r²SCAN run on SrSc₂S₄ (Pnma), (001)-oriented surface, top layer S, then Sr finished: out-of-plane displacement of outer sulfur atoms (positive away from the slab centre) = -0.02 Å